DFT results

HSE06+D3(BJ) run on BiSbSe3 (Pmn21), sheet, 2 layers finished: IP = 5.55 eV
DFT-HSE06 run on auricupride (AuCu3), lithium-on-copper substitution, substitution level 1/24 finished: energy of substitution = -0.56 eV
rev-vdW-DF2 run on Cr3Si (Pm-3n), Pt substituting for Si, 1 in 8 finished: density of states N(E) averaged over approximately EF ± 0.4 eV = 0.751 states/eV per atom
DFT-PBEsol run on Rh3Sn4 (No. 166) finished: density of states N(E) averaged over approximately EF ± 0.4 eV = 0.459 states/eV per atom
r2SCAN+SOC run on PtIn6 (No. 123), neutral missing indium atom (site 1 of 3), 28-atom supercell finished: density of states N(E) averaged over approximately EF ± 0.4 eV = 0.441 states/eV per atom
DFT (LDA) run on Y2Hf2N3 (C2/m), (001) surface, 5.5 Å film finished: WF = 3.19 eV
DFT-r2SCAN run on Sn8GeSi7 (P-4), neutral Si interstitial, 32-atom cell, from the pure elements finished: defect formation energy = 3.12 eV
DFT-r2SCAN run on Y3IrPdAgIn3 (P3), neutral In vacancy, 27-atom cell finished: mean radial displacement of the defect's first coordination shell (positive outward) = -0.640 Å, maximum host-atom displacement Δr_max = 2.459 Å
DFT-HSE06 run on HgPb2Br4 (C2/m) finished: calculated energy gap = 2.08 eV
DFT-r2SCAN run on AuAg5 (110) surface (No. 123), thickness t = 8.2 Å finished: average nearest-neighbor distance = 2.859 Å, height difference between the highest and lowest nuclei in the film = 6.106 Å, shortest nearest-neighbor distance = 2.845 Å
DFT-PBEsol run on Heusler TmPd2In, cadmium-on-indium substitution, doped with 25% cadmium finished: density of states N(E) averaged over approximately EF ± 0.4 eV = 2.084 states/eV per atom, spin polarisation near the Fermi level = -75.24 %, net magnetic moment of the simulation cell (spin only) = 5.994 μ_B, highest spin moment of any atom = 1.469 μ_B
mBEEF run on wolframite-type gallium tantalate, bromine-on-oxygen substitution (next to 2 Ga and 1 Ta), substitution level 1/16 (remark: doubtful: it includes the strain energy of another functional's geometry) finished: energy of substitution = 6.53 eV
DFT-PBEsol run on Ta4CN3 (No. 187) finished: C33 = 851.3 GPa, C44 = 214.5 GPa, ν (Hill average) = 0.224, longitudinal acoustic velocity (polycrystalline average) = 6.628 km/s, polycrystalline transverse sound velocity = 3.956 km/s, Debye temperature derived from elastic moduli = 590.1 K
DFT-r2SCAN run on ZrSnS3Se (Imm2), Nb substituting for Sn, 1 in 4 finished: energy of substitution = -2.28 eV
BEEF-vdW run on AcCuTeO6 (No. 149) (remark: doubtful: it includes the strain energy of another functional's geometry) finished: formation energy = -1.65 eV/atom
DFT-r2SCAN run on LaAl (No. 63) finished: lattice parameter a = 9.474 Å, lattice constant b = 7.787 Å, unit-cell parameter c = 5.764 Å
DFT-HSE06 run on Al2BAs3 (I-4m2), (100) surface, 7.5 Å film finished: CBM depth below vacuum = 4.42 eV
r2SCAN+D3(BJ) run on Zn6S3Se2Te (No. 8), phosphorus-on-sulfur substitution (site 2 of 3), substitution level 1/9 finished: energy of substitution = 2.22 eV
HISS+SOC run on Pb3SnS3Se (11-20) surface (No. 160), thickness t = 6.3 Å (remark: doubtful: the cell's symmetry or starting geometry may have kept it from a lower structure) finished: calculated lowest direct bandgap = 1.119 eV
r2SCAN+D3(BJ)-ATM run on Cs2ZrSe3 (No. 63) finished: calculated widest gap in the density of states around EF = 1.720 eV, calculated energy separation between the highest filled and lowest empty states = 1.720 eV
DFT-HSE06 run on Au3Ge2 (010) surface (No. 2), thickness t = 21.0 Å finished: calculated energy gap = 0.00 eV
DFT-PBEsol run on Cs4HBr3 (No. 65), tellurium-on-bromine substitution (site 1 of 2), doped with 5.56% tellurium finished: net magnetic moment of the simulation cell (spin only) = 1 μ_B, highest spin moment of any atom = 0.549 μ_B
MACE-MPA-0 (machine-learned potential) run on Ti2IrO5 (No. 12) (remark: doubtful: the cell is unstable against strain in DFT) finished: bulk modulus K = 154 GPa
DFT-r2SCAN run on Mg2Pb5Se7 (No. 2), neutral magnesium interstitial, 28-atom supercell finished: calculated energy separation between the highest filled and lowest empty states = 0.000 eV
SOGGA run on Sn2O3 (tin sesquioxide) (No. 148), free-standing 2D crystal, layer count 2 finished: harmonic mean of the directional hole effective masses = 2.923 m_0
DFT-r2SCAN run on ordered NbW0.5Mo0.5 (110) surface (No. 123), thickness t = 6.8 Å finished: density of states N(E) averaged over approximately EF ± 0.2 eV = 1.018 states/eV per atom
rVV10 run on BiSbTe3 (No. 31) finished: harmonic mean of the directional hole effective masses = 0.788 m_0 [observed: BiSbTe3 (R-3m): hole mass 0.14 m_e (single crystal, cyclotron mass, field normal to sample surface, p-type metallic sample, Shubnikov-de Haas oscillations)]
DFT-HSE06 run on Ti5ZnGa2 (I4/mmm), (100) surface, 9.9 Å film finished: calculated energy gap = 0.00 eV
DFT-PBEsol run on YNi2B2C (yttrium nickel borocarbide) (No. 139), (100) face, thickness t = 5.3 Å finished: specific surface energy = 2.44 J/m2
DFT-r2SCAN run on ordered Ge0.375Sn0.375Si0.25 (No. 8) finished: harmonic mean of the directional hole effective masses = 0.067 m_0, E_mix (ref. Ge3Si5 and Ge3Sn5, both I-42m) = 40.36 meV/atom
HISS+SOC run on Pt2CuGa (100) surface (No. 139), thickness t = 4.0 Å finished: WF = 5.02 eV
DFT-r2SCAN run on Ba2LaTaO6 (No. 148), zirconium-on-barium substitution, substitution level 1/8 finished: lattice parameter a = 6.146 Å, unit-cell parameter c = 14.56 Å, ⟨d⟩ from the doped site to its 3 NNs = 2.189 Å, change in cell volume per atom = -1.950 %